Mo₃GaSe₃ in P6₃/m, lead atom occupying a gallium lattice site, on 1 of 4 sublattice sites by LDA (remark: doubtful: it includes the strain energy of another functional's geometry) => energy of substitution 0.2 eV
Sc₂GaBN₄ in P1 by r2SCAN (remark: doubtful: a reported test of magnetic order or of stability may not show what is said of it) => volume per atom 12 Å³/atom
YFe₃Ni₂ in P6/mmm by r2SCAN+rVV10 => density of states N(E) averaged over approximately E_F ± 0.4 eV 0.776 states/eV per atom, spin polarization near E_F -60.71 %, largest local spin magnetic moment μ_spin 2.807 Bohr magnetons
Mg₂SiO₄ in Cmc2₁, chromium atom occupying a silicon lattice site, on 1 of 6 sublattice sites by HSE06 => lattice parameter a 2.775 Å, b-axis lattice constant 9.404 Å, unit-cell parameter c 9.403 Å, doped-site bond distance d_avg, averaged over the 6 nearest neighbours 1.909 Å, relative change in mean atomic volume 1.407 %
Si₈Ge₃Sn₅ in P1, neutral silicon vacancy (site 1 of 8), 32-site supercell, all Δμ = 0 relative to the elemental phases by r2SCAN => formation energy E_f 2.1 eV
Sn₂Si₅ (001) in C2/m, 9.2-Å-thick slab passivated with hydrogen by PBEsol => E_vac − E_VBM 4.6 eV
Rb₂PuCl₆ in P3̄m1, bismuth atom occupying a plutonium lattice site, Bi doping level: 16.7% by B3LYP (remark: doubtful) => computed maximum gap around the Fermi energy 1.221 eV
Ca2MnBr6 in P-31m, neutral Ca interstitial, 27-atom cell by r2SCAN+rVV10 => displacement d_max of the most displaced host atom 3.236 Å
Ag₂HgGeTe₄ (100) in I4̄2m, 9.5 Å slab by HSE12s => E_vac − E_VBM 5.7 eV
Pd3Ni7 in P-6m2, Zn substituting for Ni (site 4 of 4), 3.57% Zn by PBEsol => lattice parameter a 2.583 Å, unit-cell parameter c 20.64 Å, doped-site bond distance d_avg, averaged over the 12 nearest neighbours 2.564 Å, relative change in mean atomic volume 0.438 %
PtNi₂B in Cmcm, neutral platinum on the boron site, 24-site supercell, all Δμ = 0 relative to the elemental phases by r2SCAN+rVV10 => formation energy E_f 3.9 eV
Ta2CN in P-6m2, O substituting for N (site 2 of 2), 25% O by HSEsol => density of states N(E) averaged over approximately E_F ± 0.4 eV 0.306 states/eV per atom